Computed values

With r2SCAN meta-GGA, we obtain for monoclinic Hf3Ca2O8 (C2/m) a frequency of the lowest Γ-point optical mode (negative values denote imaginary frequencies) of 88.42 cm⁻¹, a ⟨ε∞⟩ of 3.600 and a mean long-wavelength refractive index of 1.897. With HSE06 hybrid DFT, we obtain for LiHg2BSe4 (I-4) a frequency of the lowest Γ-point optical mode (negative values denote imaginary frequencies) of 32.63 cm⁻¹. Calculations on MgYPd2 (P4/mmm) with HSEsol yield a frequency of the lowest Γ-point optical mode (negative values denote imaginary frequencies) of 99.82 cm⁻¹. Calculations on cubic AlGaPd (F-43m) with HISS yield a frequency of the lowest Γ-point optical mode (negative values denote imaginary frequencies) of 178.7 cm⁻¹. With MACE-MPA-0 (machine-learned potential), we obtain for monoclinic AuAgW10 (C2/m) a frequency of the lowest Γ-point optical mode (negative values denote imaginary frequencies) of 30.44 cm⁻¹. Calculations on tetragonal Al2Nb3 (P4/mbm) with GGA-PBEsol yield a frequency of the lowest Γ-point optical mode (negative values denote imaginary frequencies) of 101.2 cm⁻¹. Calculations on orthorhombic Ru2WNbTa2 (Cmmm) with r2SCAN meta-GGA yield a frequency of the lowest Γ-point optical mode (negative values denote imaginary frequencies) of 100.5 cm⁻¹. With PET-OMAD-S (machine-learned potential), we obtain for tetragonal MgZr2 (I4/mmm) (in the unit cell of Zr2Cd) a frequency of the lowest Γ-point optical mode (negative values denote imaginary frequencies) of 119.7 cm⁻¹. Calculations on L12 Pt3Hf with PET-OMat-S (machine-learned potential) yield a frequency of the lowest Γ-point optical mode (negative values denote imaginary frequencies) of 109.6 cm⁻¹. Calculations on rhombohedral YSbO3 (R3m) (at 1.5 GPa) with DFT-LDA yield a frequency of the lowest Γ-point optical mode (negative values denote imaginary frequencies) of 120.1 cm⁻¹, a ⟨ε∞⟩ of 4.237, a mean long-wavelength refractive index of 2.058 and an optical anisotropy Δn (ne − no) of -0.081. Calculations on tetragonal Ti6Si2C (P4/mmm) with GGA-PBEsol yield a frequency of the lowest Γ-point optical mode (negative values denote imaginary frequencies) of 147.2 cm⁻¹. With GGA-PBEsol, we obtain for monoclinic GaCsSe2 (C2/c) (at 1 GPa) a frequency of the lowest Γ-point optical mode (negative values denote imaginary frequencies) of 30.52 cm⁻¹, a ⟨ε∞⟩ of 4.909 and a mean long-wavelength refractive index of 2.216. With PET-OMat-S (machine-learned potential), we obtain for rhombohedral CoMnF6 (R-3) (remark: not the ground state) a frequency of the lowest Γ-point optical mode (negative values denote imaginary frequencies) of 113.4 cm⁻¹. Calculations on tetragonal TiCdCu2S4 (I-42m) (uniaxial strain ∥ [100]: -1.5%, transverse dimensions constant) with GGA-PBEsol yield a frequency of the lowest Γ-point optical mode (negative values denote imaginary frequencies) of 54.94 cm⁻¹. With GGA-PBEsol, we obtain for AuAgCl6 (R-3) (-1.5% biaxial strain in the (0001) plane, other dimensions held) a frequency of the lowest Γ-point optical mode (negative values denote imaginary frequencies) of 56.11 cm⁻¹. Calculations on rhombohedral SnPbSSe (R3m) (-0.8% axial strain in the [1-100] direction) with CHGNet 0.3.0 (machine-learned potential) yield a frequency of the lowest Γ-point optical mode (negative values denote imaginary frequencies) of 15.74 cm⁻¹.